First-principles data

Calculations on AuInSnO4 (Pmc21, No. 26) with r²SCAN yield a volume of 13.2 Å³ per atom.